[ωB97M-V//ωB97X-D3(BJ)] gaseous Y(NH2)(NMe2)2, name: amidobis(dimethylamido)yttrium: Y 5s share of the extra electron's orbital in the relaxed anion = 42 %, Y 4d share of the extra electron's orbital in the relaxed anion = 18 %, share of the extra electron's orbital in the relaxed anion that lies outside the free atoms' occupied shells = 35 %, root-mean-square radius of the extra electron's orbital in the relaxed anion = 2.9 Å